First-principles data

Crystal & System & Theory & Remark & Result \\
\hline
O/diamond(100), coverage 15.8 O nm⁻², adsorbed on the clean 2×1 reconstruction with symmetric dimers & removal of one surface atom as CO2(g), periodic surface cell, 1.01 nm² in area & r2SCAN+rVV10 & not checked against measurements; a rebuilt layer, which a real surface needn't reach; an upper bound; r2SCAN+rVV10's magnetism here may be an artefact & removal energy (at the easiest site found, with any ligands taken from the surface) 3.66 eV \\
clean GaN(10-10) & reaction GaCl(g) → GaCl* (adsorption of a growth species), 1.32 nm² cell & ωB97M-V//r2SCAN+rVV10 & not checked against measurements & adsorption energy (negative if bound) -2.08 eV \\